Calculated properties

[BEEF-vdW] orthorhombic Sc7Ge2Te2 in No. 44, (010) facet, 6.9 Å film (remark: doubtful: it includes the strain energy of another functional's geometry): surface energy = 1.5 J/m2
[r2SCAN meta-GGA] tetragonal V4AgS8 in No. 119, (001) facet, 9.6 Å film (remark: doubtful: the reference from which the result counts may be unsound): surface energy = -0.1 J/m2
[HSE06 hybrid DFT] orthorhombic YFeO3 in Pnma, (100) surface, 5.5 Å film (remark: doubtful: it includes the strain energy of another functional's geometry): surface energy = 0.9 J/m2
[DFT (PBEsol)] Pb2CdSe2Te in Immm, (010) surface, 6.1 Å film: surface energy = 0.2 J/m2
[DFT (PBEsol)] tetragonal ordered Rb0.8K0.2F in No. 139, (100) facet, 7.9 Å film: surface energy = 0.3 J/m2
[DFT-LDA] orthorhombic ScZr2P in No. 63, (010) facet, 10.4 Å film (remark: doubtful: it includes the strain energy of another functional's geometry): surface energy = 1.7 J/m2
[PBEsol+D3] K2SCl6 in C2/m, (110) surface, 11.1 Å film (remark: doubtful: it includes the strain energy of another functional's geometry): surface energy = 0.3 J/m2
[SevenNet-l3i5 (machine-learned potential)] tetragonal ScTi4Ir5 in No. 123, (110) facet, 4.2 Å film: surface energy = 1.7 J/m2